compound; case; method; newly formed Ge–O bond distance in the product state [Å]; newly formed Ge–H bond distance in the product state [Å]
Ge(110) with a single hydrogen atom chemisorbed on each first-layer germanium atom; etch step (*Ge)(*GeH)2Ge(OH) + H2O(g) + NH3(g) → (*Ge)(*GeH)Ge(OH)2 + *GeH2 + NH3(g) (H2O breaking the Ge-Ge chain bond, with NH3 as the proton's relay), computational cell spanning 1.36 nm² in the surface plane; r2SCAN+rVV10; 1.80; 1.53